First-principles data

[TASK] O interstitial near the amorphous HfO2/amorphous In2O3 interface, at a depth of 1.4 Å in amorphous In2O3 from interface 1, bonded to 2 In + 1 O for q = +2 and to 4 In for q = -2 (remark: one site in one model; shallow levels aren't counted; includes a wider rearrangement of the stack; the defect moves or rebonds away from this site; its depth differs with its charge): thermodynamically stable charge state with EF at the valence band maximum of amorphous In2O3 = 2 e, q(EF = E_CBM), a-In2O3 = -2 e